At the r²SCAN level, ScHf2AgN (P4/mmm) shows a formation energy of -0.86 eV/atom.
At the r²SCAN level, NpOs2Si2 (I4/mmm) shows a formation energy of -0.70 eV/atom.